Relaxed structures from a DFT study of these cases:
- tetrakis(ethylmethylamido)hafnium adsorbed on TiN(111), with a full layer of NH in the places of the next N
- the reaction N-H* + Hf(NEtMe)4 → N-Hf(NEtMe)3* + HNEtMe (Hf(NEtMe)4 = tetrakis(ethylmethylamido)hafnium) on TiN(111), with a full layer of NH in the places of the next N

They can include metastable forms and reference structures, such as a clean host or a free molecule. Learned potentials proposed many of the starting structures, and made any amorphous part.

A slab (C9H42HfN79O19Ti76), relaxed in r2SCAN+rVV10 with the first 76 atoms held:
226
Lattice="13.0203 0 0 -6.5102 11.2759 0 0 0 32.5" pbc="T T F"
O 1.713 0.198 6
O 6.853 0.791 6
O 11.992 1.385 6
O 4.112 1.978 6
O 9.251 2.572 6
O 1.37 3.165 6
O 6.51 3.759 6
O -1.371 4.352 6
O 3.769 4.946 6
O 8.909 5.539 6
O 1.028 6.132 6
O 6.168 6.726 6
O -1.713 7.32 6
O 3.426 7.913 6
O -4.454 8.506 6
O 0.685 9.1 6
O 5.825 9.693 6
O -2.056 10.287 6
O 3.084 10.88 6
Ti 3.426 0.396 6.95
Ti 8.566 0.989 6.95
Ti 0.685 1.583 6.95
Ti 5.825 2.176 6.95
Ti 10.964 2.77 6.95
Ti 3.084 3.363 6.95
Ti 8.223 3.956 6.95
Ti 0.343 4.55 6.95
Ti 5.482 5.143 6.95
Ti -2.398 5.737 6.95
Ti 2.741 6.33 6.95
Ti 7.881 6.924 6.95
Ti 0 7.517 6.95
Ti 5.14 8.111 6.95
Ti -2.741 8.704 6.95
Ti 2.398 9.298 6.95
Ti -5.482 9.891 6.95
Ti -0.343 10.485 6.95
Ti 4.797 11.078 6.95
N 0 0 8.169
N 5.14 0.594 8.169
N 10.279 1.187 8.169
N 2.398 1.78 8.169
N 7.538 2.374 8.169
N -0.343 2.967 8.169
N 4.797 3.561 8.169
N 9.936 4.154 8.169
N 2.056 4.748 8.169
N 7.195 5.341 8.169
N -0.685 5.935 8.169
N 4.454 6.528 8.169
N -3.426 7.122 8.169
N 1.713 7.715 8.169
N 6.853 8.309 8.169
N -1.028 8.902 8.169
N 4.112 9.496 8.169
N -3.769 10.089 8.169
N 1.371 10.682 8.169
Ti 1.713 0.198 9.389
Ti 6.853 0.791 9.389
Ti 11.992 1.385 9.389
Ti 4.112 1.978 9.389
Ti 9.251 2.572 9.389
Ti 1.37 3.165 9.389
Ti 6.51 3.759 9.389
Ti -1.371 4.352 9.389
Ti 3.769 4.946 9.389
Ti 8.909 5.539 9.389
Ti 1.028 6.132 9.389
Ti 6.168 6.726 9.389
Ti -1.713 7.32 9.389
Ti 3.426 7.913 9.389
Ti -4.454 8.506 9.389
Ti 0.685 9.1 9.389
Ti 5.825 9.693 9.389
Ti -2.056 10.287 9.389
Ti 3.084 10.88 9.389
N 3.427 0.396 10.607
N 8.569 0.99 10.607
N 0.685 1.583 10.608
N 5.828 2.177 10.609
N 10.964 2.769 10.61
N 3.089 3.363 10.609
N 8.225 3.957 10.608
N 0.342 4.55 10.61
N 5.481 5.146 10.608
N -2.399 5.738 10.61
N 2.738 6.33 10.613
N 7.879 6.924 10.607
N 0 7.513 10.613
N 5.139 8.111 10.611
N -2.741 8.703 10.613
N 2.397 9.294 10.615
N -5.485 9.891 10.61
N -0.341 10.48 10.61
N 4.794 11.076 10.608
Ti 5.14 0.591 11.819
Ti 10.278 1.183 11.839
Ti 2.402 1.779 11.823
Ti 7.545 2.37 11.833
Ti -0.346 2.963 11.826
Ti 4.808 3.565 11.836
Ti 9.941 4.149 11.828
Ti 2.06 4.739 11.828
Ti 7.195 5.342 11.821
Ti -0.69 5.927 11.845
Ti 4.45 6.531 11.833
Ti -3.436 7.12 11.828
Ti 1.71 7.717 11.841
Ti 6.855 8.308 11.834
Ti -1.021 8.9 11.835
Ti 4.113 9.494 11.835
Ti -3.771 10.096 11.832
Ti 1.375 10.691 11.821
Ti 6.505 11.273 11.827
N 1.71 0.203 13.045
N 6.858 0.79 13.046
N 11.988 1.385 13.047
N 4.112 1.979 13.045
N 9.256 2.568 13.047
N 1.369 3.173 13.04
N 6.522 3.762 13.046
N 8.918 5.544 13.042
N -2.057 10.289 13.043
N -1.375 4.34 13.052
N 3.768 4.946 13.053
N 1.024 6.133 13.058
N 6.169 6.727 13.051
N -1.709 7.32 13.055
N 3.425 7.911 13.057
N -4.455 8.508 13.051
N 0.681 9.083 13.057
N 5.822 9.695 13.054
N 3.081 10.877 13.057
Ti 0.698 1.581 14.235
Ti 8.215 3.962 14.232
Ti 3.434 0.396 14.279
Ti 8.578 0.993 14.301
Ti 5.832 2.176 14.273
Ti 10.959 2.764 14.269
Ti 3.087 3.369 14.295
Ti 0.344 4.564 14.278
Ti 5.49 5.145 14.279
Ti -2.382 5.756 14.286
Ti 2.743 6.315 14.296
Ti 7.882 6.926 14.294
Ti 5.137 8.114 14.294
Ti -2.751 8.697 14.281
Ti 2.393 9.291 14.286
Ti -5.483 9.895 14.279
Ti -0.338 10.483 14.265
Ti 4.799 11.085 14.296
Ti -0.029 7.449 14.383
N 5.145 0.593 15.346
N 2.395 1.78 15.336
N 7.546 2.387 15.34
N 4.807 3.556 15.349
N 2.071 4.739 15.343
N -3.439 7.13 15.348
N -1.031 8.917 15.332
N 0.004 0.02 15.354
N 10.282 1.189 15.36
N -0.373 3.007 15.434
N 10.011 4.184 15.449
N 7.209 5.334 15.352
N -0.702 5.893 15.374
N 4.462 6.527 15.355
N 1.713 7.709 15.369
N 6.852 8.313 15.355
N 4.111 9.494 15.357
N -3.767 10.095 15.351
N 1.367 10.683 15.351
H -0.103 2.447 16.243
H 9.359 4.072 16.224
H 2.419 1.756 16.348
H 1.804 4.715 16.331
H -1.086 9.02 16.337
H 5.158 0.604 16.361
H 10.37 1.31 16.366
H 7.487 2.374 16.352
H 4.781 3.566 16.363
H 7.152 5.333 16.365
H 4.445 6.512 16.37
H -3.351 7.003 16.355
H 1.748 7.694 16.383
H 6.874 8.297 16.37
H 4.109 9.525 16.372
H -3.767 10.076 16.366
H 1.369 10.688 16.366
H -6.463 11.231 16.366
Hf -1.284 4.534 17.048
H -0.73 7.532 17.409
H 8.921 1.884 17.818
H 0.946 2.263 17.826
H 8.663 3.631 17.755
H 2.412 3.263 17.865
H -2.261 8.229 17.949
H 11.932 0.625 18.045
N 0.584 4.336 18.016
H 8.208 6.109 18.048
N 10.667 3.09 18.195
N -2.039 6.115 18.203
H 0.807 6.404 18.244
C -1.503 7.459 18.173
C 9.24 2.845 18.256
C 1.388 3.162 18.269
H 2.241 5.476 18.632
C 1.14 5.482 18.729
H -4.306 7.676 18.681
H 10.394 0.38 18.874
C 8.635 6.613 18.92
C 11.39 0.818 18.976
H -1.057 7.73 19.144
C 11.323 2.322 19.248
H 8.887 2.842 19.3
H 1.496 2.945 19.343
C -3.027 6.004 19.27
H -0.69 2.706 19.396
H 9.861 4.952 19.522
H 11.901 0.293 19.787
H 7.933 6.512 19.752
H 10.795 2.48 20.205
C 0.759 5.54 20.206
H -2.645 6.501 20.178
H -0.326 5.6 20.299
H 1.099 4.653 20.743
H 1.203 6.413 20.693

A slab (C12H51HfN80O19Ti76), relaxed in r2SCAN+rVV10 with the first 76 atoms held:
239
Lattice="13.0203 0 0 -6.5102 11.2759 0 0 0 32.5" pbc="T T F"
O 1.713 0.198 6
O 6.853 0.791 6
O 11.992 1.385 6
O 4.112 1.978 6
O 9.251 2.572 6
O 1.371 3.165 6
O 6.51 3.759 6
O -1.371 4.352 6
O 3.769 4.946 6
O 8.909 5.539 6
O 1.028 6.133 6
O 6.168 6.726 6
O -1.713 7.319 6
O 3.426 7.913 6
O -4.454 8.506 6
O 0.685 9.1 6
O 5.825 9.693 6
O -2.056 10.287 6
O 3.084 10.88 6
Ti 3.426 0.396 6.95
Ti 8.566 0.989 6.95
Ti 0.685 1.583 6.95
Ti 5.825 2.176 6.95
Ti 10.964 2.769 6.95
Ti 3.084 3.363 6.95
Ti 8.223 3.957 6.95
Ti 0.343 4.55 6.95
Ti 5.482 5.143 6.95
Ti -2.399 5.737 6.95
Ti 2.741 6.33 6.95
Ti 7.881 6.924 6.95
Ti 0 7.517 6.95
Ti 5.14 8.111 6.95
Ti -2.741 8.704 6.95
Ti 2.398 9.298 6.95
Ti -5.482 9.891 6.95
Ti -0.343 10.485 6.95
Ti 4.797 11.078 6.95
N 0 0 8.17
N 5.14 0.594 8.17
N 10.279 1.187 8.17
N 2.399 1.78 8.17
N 7.538 2.374 8.17
N -0.343 2.967 8.17
N 4.797 3.561 8.17
N 9.937 4.154 8.17
N 2.056 4.748 8.17
N 7.195 5.341 8.17
N -0.685 5.935 8.17
N 4.454 6.528 8.17
N -3.426 7.122 8.17
N 1.713 7.715 8.17
N 6.853 8.309 8.17
N -1.028 8.902 8.17
N 4.112 9.495 8.17
N -3.769 10.089 8.17
N 1.371 10.682 8.17
Ti 1.713 0.198 9.389
Ti 6.853 0.791 9.389
Ti 11.992 1.385 9.389
Ti 4.112 1.978 9.389
Ti 9.251 2.572 9.389
Ti 1.371 3.165 9.389
Ti 6.51 3.759 9.389
Ti -1.371 4.352 9.389
Ti 3.769 4.946 9.389
Ti 8.909 5.539 9.389
Ti 1.028 6.133 9.389
Ti 6.168 6.726 9.389
Ti -1.713 7.319 9.389
Ti 3.426 7.913 9.389
Ti -4.454 8.506 9.389
Ti 0.685 9.1 9.389
Ti 5.825 9.693 9.389
Ti -2.056 10.287 9.389
Ti 3.084 10.88 9.389
N 3.427 0.395 10.611
N 8.566 0.989 10.61
N 0.687 1.581 10.61
N 5.824 2.175 10.611
N 10.965 2.769 10.609
N 3.084 3.361 10.61
N 8.223 3.957 10.609
N 0.343 4.548 10.608
N 5.482 5.142 10.61
N -2.4 5.736 10.609
N 2.742 6.33 10.608
N 7.881 6.923 10.61
N 0 7.518 10.608
N 5.14 8.11 10.609
N -2.741 8.703 10.609
N 2.399 9.298 10.609
N -5.482 9.89 10.61
N -0.342 10.484 10.61
N 4.798 11.078 10.61
Ti 5.142 0.59 11.833
Ti 10.281 1.187 11.829
Ti 2.4 1.78 11.836
Ti 7.538 2.374 11.829
Ti -0.341 2.965 11.832
Ti 4.796 3.558 11.834
Ti 9.937 4.153 11.834
Ti 2.059 4.746 11.831
Ti 7.194 5.339 11.831
Ti -0.687 5.933 11.823
Ti 4.455 6.528 11.834
Ti -3.426 7.118 11.834
Ti 1.716 7.716 11.825
Ti 6.854 8.307 11.831
Ti -1.028 8.903 11.833
Ti 4.113 9.494 11.833
Ti -3.769 10.088 11.832
Ti 1.371 10.682 11.833
Ti -6.509 11.274 11.833
N 9.251 2.571 13.048
N -1.371 4.354 13.048
N 1.03 6.133 13.037
N -1.716 7.315 13.048
N 0.688 9.103 13.049
N 3.085 10.88 13.049
N 1.713 0.197 13.052
N 6.851 0.79 13.052
N 11.993 1.383 13.051
N 4.11 1.98 13.055
N 1.374 3.163 13.053
N 6.51 3.758 13.05
N 3.767 4.943 13.054
N 8.909 5.539 13.053
N 6.169 6.726 13.05
N 3.425 7.914 13.051
N -4.454 8.505 13.051
N 5.826 9.692 13.051
N -2.054 10.286 13.054
Ti 3.429 0.392 14.281
Ti 8.568 0.992 14.275
Ti 0.686 1.581 14.288
Ti 5.826 2.176 14.281
Ti 10.965 2.766 14.279
Ti 3.079 3.37 14.307
Ti 8.223 3.958 14.283
Ti 0.342 4.545 14.265
Ti 5.481 5.143 14.278
Ti -2.391 5.737 14.296
Ti 2.746 6.332 14.279
Ti 7.881 6.922 14.284
Ti 0.001 7.515 14.258
Ti 5.142 8.112 14.282
Ti -2.741 8.705 14.282
Ti 2.398 9.292 14.288
Ti -5.482 9.89 14.284
Ti -0.342 10.481 14.297
Ti 4.796 11.079 14.283
N -0.345 2.969 15.35
N 9.936 4.152 15.35
N -0.674 5.935 15.348
N 4.457 6.528 15.349
N -1.025 8.895 15.346
N 5.141 0.593 15.36
N 10.278 1.187 15.355
N 2.399 1.777 15.36
N 7.539 2.374 15.354
N 4.799 3.561 15.359
N 2.048 4.757 15.352
N 7.195 5.34 15.356
N -3.423 7.122 15.358
N 1.71 7.708 15.351
N 6.853 8.307 15.358
N 4.111 9.496 15.357
N -3.77 10.087 15.354
N 1.375 10.684 15.35
N -6.51 11.274 15.357
H 5.145 0.615 16.374
H 10.282 1.192 16.369
H 2.412 1.735 16.373
H 7.543 2.376 16.369
H -0.345 2.986 16.364
H 4.815 3.551 16.374
H 9.933 4.125 16.363
H 1.944 4.883 16.353
H 7.15 5.33 16.37
H -0.571 5.936 16.357
H 4.466 6.532 16.363
H -3.453 7.121 16.371
H 1.627 7.692 16.362
H 6.855 8.307 16.373
H -1.025 8.798 16.355
H 4.119 9.499 16.372
H -3.77 10.078 16.369
H 1.417 10.721 16.361
H 6.512 11.261 16.371
H 1.706 3.331 17.669
H 0.177 9.809 17.7
H 3.493 4.953 17.815
H 8.783 5.58 17.928
H -1.826 5.887 17.922
H 3.06 7.373 17.984
H -2.618 8.401 17.968
H -2.02 10.057 18.073
H -2.195 4.195 18.223
H 1.644 9.006 18.236
C 1.36 3.7 18.645
C 0.669 9.362 18.573
H 0.286 3.515 18.715
C -2.247 5.203 18.676
C -2.39 9.214 18.662
N 1.649 5.116 18.818
C 3.08 5.354 18.757
C 9.308 5.575 18.887
C 3.421 6.83 18.862
H 4.501 6.978 18.924
H -3.321 9.527 19.142
N -0.1 8.286 19.16
H 9.22 6.568 19.335
H 0.841 10.17 19.303
H 1.858 3.087 19.417
H 8.806 4.859 19.54
H 3.587 4.8 19.568
Hf 0.286 6.357 19.748
C -1.371 8.762 19.705
H 2.986 7.277 19.765
N -1.416 5.249 19.866
H -1.821 7.957 20.304
H -1.182 9.593 20.407
H 11.109 3.296 20.501
C -1.817 4.32 20.897
H 10.24 4.579 21.358
H 1.778 4.573 21.57
H -1.072 4.302 21.696
N 0.957 6.503 21.656
H 0.539 8.521 21.907
C 1.637 5.388 22.287
C 0.823 7.662 22.523
H 2.633 5.681 22.654
H 1.802 7.906 22.967
H 1.082 4.976 23.141
H -1.19 7.272 23.211
C -0.207 7.487 23.636
H -0.282 8.395 24.239
H 0.058 6.667 24.306
